{"formula": "bare Ru(10-10)", "case": "reaction MoO2Cl2 → MoO2Cl* + Cl* at a full inhibitor layer of aniline (bound by aniline → C6H6N* + ½ H2; 3.3 per nm²), 0.92 nm² cell", "xc": "r²SCAN+rVV10", "remark": "an unconfirmed saddle; r2SCAN+rVV10's magnetism here may be an artefact; the inhibitors move aside, over an unknown barrier", "length of the reacting Mo–Cl bond in the transition-state structure [Å]": 3.33, "length of the reacting Mo–Ru bond in the transition-state structure [Å]": 3.74, "length of the reacting Cl–Ru bond in the transition-state structure [Å]": 2.36}
{"formula": "bare TaN(100) (cubic, distorted)", "case": "reaction MoO2Cl2 → MoO2Cl* + Cl* at a full inhibitor layer of pyridine (bound by pyridine → C5H4N* + ½ H2; 5.2 per nm²), 1.54 nm² cell", "xc": "r²SCAN+rVV10", "remark": "the ideal slab's distortion is peculiar to this cell; the reference layer relaxed to a lower form", "length of the reacting Mo–Cl bond in the transition-state structure [Å]": 2.66, "length of the reacting Cl–Ta bond in the transition-state structure [Å]": 2.64}
{"formula": "bare W(110)", "case": "reaction MoOCl4 → MoOCl3* + Cl* at a full inhibitor layer of butanethiol (bound by BuSH → C4H9S* + ½ H2; 6.1 per nm²), 1.48 nm² cell", "xc": "r²SCAN+rVV10", "remark": "the inhibitors move aside, over an unknown barrier", "length of the reacting Mo–Cl bond in the transition-state structure [Å]": 3.02, "length of the reacting Mo–W bond in the transition-state structure [Å]": 2.90, "length of the reacting Cl–W bond in the transition-state structure [Å]": 2.55}